First-principles data

Q: What does rev-vdW-DF2//r2SCAN+rVV10 give for the reaction iPrOH → C3H7O* + H* (by C-H scission; iPrOH = isopropanol) on clean Ru(0001) (1.01 nm² surface unit cell) (remark: not checked against measurements)?
A: The ΔE_r for forming the adsorbed products from the non-interacting reactants, with the surface annealed is -1.11 eV.